β-Si3N4 (P63/m), Sn on Si's site, charge -2, Sn relaxed off the site, like an interstitial beside a vacancy by HSE06 (remark: its small supercell probably lowers the symmetry) => d(Sn–N) for the nearest N atom among the neighbours of Sn and of its original site 2.11 Å, longitudinal spring constant between tin and its nearest nitrogen atom among the neighbors of its relaxed and initial positions 9.0 eV/Å², length of each of the 2nd through 3rd shortest Sn–N contacts, counting neighbors of Sn and of its unrelaxed position 2.16 Å, Sn–N stretching force constant for the 2nd to 3rd nearest N atoms among the neighbors of Sn and of its initial site 6.8 eV/Å², Sn–N distance (4th nearest N among the neighbors of Sn and of its original site) 3.61 Å, Sn–N stretching force constant for the 4th nearest N among the neighbors of Sn and of its initial site -0.7 eV/Å²